Crystal  Case  Theory  Result
HCHO* → HCO* + H* on Mo(110), 1.1 C6H5CH3 per nm² precoverage  lateral cell area: 1.75 nm²  harmonic transition-state theory on RPBE//rev-vdW-DF2  log₁₀ of the forward rate constant kf (s⁻¹) at 200 °C 9.8; log₁₀ of the forward rate constant kf (s⁻¹) at 300 °C 10.5; log₁₀ of the forward rate constant kf (s⁻¹) at 400 °C 10.9; log₁₀(k_−1/s⁻¹), reverse step, per site with θ = 1 for each reacting adsorbate, T = 300 °C 5.8
Hhfac* → hfac* + H* on the Ir(100) surface  Hhfac: hexafluoroacetylacetone (enol), hfac: hexafluoroacetylacetonate  harmonic transition-state theory on RPBE//rev-vdW-DF2  log₁₀ of the forward rate constant kf (s⁻¹) at 200 °C 6.2; log₁₀ of the forward rate constant kf (s⁻¹) at 300 °C 7.5; log₁₀ of the forward rate constant kf (s⁻¹) at 400 °C 8.5; log₁₀(k_−1/s⁻¹), reverse step, per site with θ = 1 for each reacting adsorbate, T = 300 °C 4.5; log10 of the reactive sticking coefficient at 300 °C -8.7